Formula & Case & Functional & Shortest Sn-Sn bond length in the cluster [Å] & min. distance to a surface hydrogen atom [Å] & Bader charge transfer from the cluster to the support (positive when the cluster loses electrons) [e] & Cluster net spin magnetic moment from Hirshfeld analysis [μ_B] & Adhesion energy from a single-point free-cluster reference at the supported geometry (positive if bound) [eV] \\
\hline
Sn3/4H-SiC(0001):H (one H on each top-layer Si) & energetically preferred 3D or upright adsorption geometry & r2SCAN+rVV10 & 2.82 & 3.16 & 0.04 & 1.9 & 0.30 \\